DFT results

With r2SCAN+U, we obtain for orthorhombic Fe2O(O2)2 (Imm2, No. 44) a weak magnetisation μ0M of 3.8 mT.
With r2SCAN+U, we obtain for orthorhombic MnSO4 (Cmcm, No. 63) a weak magnetisation μ0M of 1.4 mT.